Computed values

Ta₂CrMn₂Fe (C2/m, monoclinic) | r2SCAN (remark: doubtful) | density 11.74 g/cm³ | mean distance to the nearest neighbour 2.546 Å | lattice constant a 8.302 Å | lattice constant b 4.959 Å | lattice constant c 4.836 Å | β of the conventional cell 124.6 °
CuHg₂GaS₄ (I4̄2m, tetragonal) | r2SCAN | density 6.236 g/cm³ | mean distance to the nearest neighbour 2.371 Å | lattice constant a 5.542 Å | lattice constant c 11.49 Å | mean distance from S to its 4 nearest neighbours 2.435 Å
RbKAuAs (P21/m) | r2SCAN | density 5.273 g/cm³ | mean distance to the nearest neighbour 2.975 Å | lattice constant a 6.233 Å | lattice constant b 6.363 Å | lattice constant c 6.568 Å | β of the conventional cell 106.6 °
CsCd₂GaSe₄ (I4̄2m, tetragonal) | r2SCAN | density 5.200 g/cm³ | mean distance to the nearest neighbour 2.608 Å | lattice constant a 7.102 Å | mean distance from Cd to its 2 nearest neighbours 2.743 Å
Al₃GaN₄ (Cm, monoclinic) | r2SCAN | density 4.029 g/cm³ | mean distance to the nearest neighbour 1.894 Å | lattice constant a 11.44 Å | lattice constant b 3.125 Å | lattice constant c 5.410 Å | β of the conventional cell 118.2 °
ε-Ag₃Sn, +1.5% [010] uniaxial strain | r2SCAN | density 9.713 g/cm³ | mean distance to the nearest neighbour 2.951 Å | shortest distance from Ag to its first shell of neighbours 2.942 Å | longest distance from Ag to its first shell of neighbours 3.056 Å | mean transverse strain -0.535 %; vs experiment: unstrained Ag3Sn (Cu3Ti type (oP8), Pmmn): density 9.93 g/cm³
B20 CoSi, +2.4% [110] uniaxial strain | r2SCAN | density 6.788 g/cm³ | mean distance to the nearest neighbour 2.293 Å | shortest distance from Si to its first shell of neighbours 2.282 Å | longest distance from Si to its first shell of neighbours 2.772 Å | mean transverse strain -0.623 %; vs experiment: unstrained CoSi (cubic, P213): density 6.6 g/cm³
VNbC₂ (Pmm2, orthorhombic) | r2SCAN | density 6.676 g/cm³ | mean distance to the nearest neighbour 2.164 Å | lattice constant a 2.766 Å | lattice constant b 2.956 Å | lattice constant c 5.106 Å | mean distance from the V site to its 6 nearest neighbours 2.150 Å
YScCd (I4mm) | r2SCAN | density 5.274 g/cm³ | mean distance to the nearest neighbour 3.111 Å | lattice constant a 3.520 Å | lattice constant c 12.52 Å | mean distance from the Cd site to its 12 nearest neighbours 3.273 Å
Cu2VTe4 (P-42m) | r2SCAN+D3(BJ) | density 5.952 g/cm³ | mean distance to the nearest neighbour 2.519 Å | lattice constant a 5.722 Å | lattice constant c 5.866 Å | mean distance from Te to its 3 nearest neighbours 2.536 Å
SbH (Aem2, orthorhombic) | rev-vdW-DF2 | density 4.911 g/cm³ | lattice constant b 4.372 Å
In3Al2As5 (R3m) | r2SCAN | density 4.906 g/cm³ | mean distance to the nearest neighbour 2.538 Å | lattice constant a 4.194 Å | lattice constant c 51.52 Å | mean distance from the As site to its 4 nearest neighbours 2.572 Å
Li₃Ag₂HgAt₆ (P31m, trigonal) | r2SCAN | density 5.933 g/cm³ | mean distance to the nearest neighbour 2.931 Å | lattice constant a 8.442 Å | lattice constant c 7.697 Å | mean distance from the Hg site to its 4 nearest neighbours 3.201 Å
Ba2SbH (P4/nmm) | PBEsol | density 5.359 g/cm³ | mean distance to the nearest neighbour 2.829 Å | lattice constant a 5.066 Å | lattice constant c 9.597 Å | mean distance from the Ba site to its first shell of neighbours 2.652 Å
Mg3Pt6CoNi2 (C2/m) | r2SCAN | density 13.83 g/cm³ | mean distance to the nearest neighbour 2.660 Å | lattice constant a 8.008 Å | lattice constant b 7.067 Å | lattice constant c 6.339 Å | β of the conventional cell 108.2 °
BaSbAsBi (Cm, monoclinic) | r2SCAN | density 6.486 g/cm³ | mean distance to the nearest neighbour 2.893 Å | lattice constant a 13.00 Å | lattice constant b 8.628 Å | lattice constant c 5.364 Å | β of the conventional cell 112.4 °